DFT results

| crystal | symmetry | system | functional | proportion of anti-site defects at 1000 K (MLIP-based CE, DFT-scaled) [%] | ordering energy from an MLIP-based cluster expansion, scaled to DFT [meV atom⁻¹] |
|---|---|---|---|---|---|
| hexagonal NaCa<sub>3</sub>N | P6<sub>3</sub>/mmc | pair: Ca Na | PET-MAD scaled to r²SCAN+rVV10, in a cluster expansion on structures that the potential relaxed and DFT didn't | 0.5 | 193 |